Within RPBE//rev-vdW-DF2, the reaction NH3* → NH2* + H* on Mo(321) precovered with 9.0 CO per nm² (1.11 nm² cell) (remark: the layer has a lower arrangement that the search missed; the search may have missed a lower arrangement of the layer) is found to have an activation barrier relative to the adsorbed reactant of 1.33 eV and a transition-state energy relative to that on the clean surface, both referenced to the gas phase of 0.92 eV.